* FePd3Au in Cmcm, same cell size and shape as FePd3Cu: HSE06 hybrid DFT calculated band-gap energy 0.00 eV
* Ta5Re3 in P4/mmm: HSE06 hybrid DFT calculated band-gap energy 0.00 eV
* Cr2FeCo9N3 in P-3m1: HSE06 hybrid DFT calculated band-gap energy 0.00 eV
* YLuN2 in P-3m1: DFT-LDA calculated band-gap energy 0.00 eV
* Ca3SeTe2 in P-3m1, on the lattice of Ca3STe2: DFT (PBEsol) calculated band-gap energy 1.19 eV
* Ba2SOCl2 in C2: HSE06+D3 calculated band-gap energy 3.55 eV
* SrAgAuSiTe3Se in P1: evGW@r2SCAN calculated band-gap energy 1.61 eV
* Ga6TeSe2S3 in P3m1: r2SCAN+D4 calculated band-gap energy 0.44 eV
* MoNi3 in P63/mmc: vdW-DF3-opt1 calculated band-gap energy 0.00 eV
* C7H8N4S in P21, P = 2 GPa: evGW@r2SCAN calculated band-gap energy 4.98 eV
* In2Al3As3Sb2 in Imm2: HSE06 hybrid DFT calculated band-gap energy 1.05 eV
* HgSn3TeSe3 in Amm2, on the lattice of PbSn3TeSe3: optB88-vdW calculated band-gap energy 0.00 eV
* SrNa2S2 in P-3m1: r2SCAN50 calculated band-gap energy 6.45 eV
* Y2Sc2BiTe3 in Cmmm: BEEF-vdW calculated band-gap energy 0.00 eV
* SbSO in I4/mmm, P = 2 GPa: HSE06 hybrid DFT (remark: doubtful) calculated band-gap energy 0.27 eV
* Cd4Mg3S2Se5 in R3m, +2.4% (11-20) biaxial strain, out-of-plane dimension fixed: HSE06 hybrid DFT calculated band-gap energy 0.79 eV